Computed values

[PBEsol] CaMnF6 (P312): transverse wave speed cT in a polycrystalline solid = 2.420 km/s, ΘD (elastic) = 337.7 K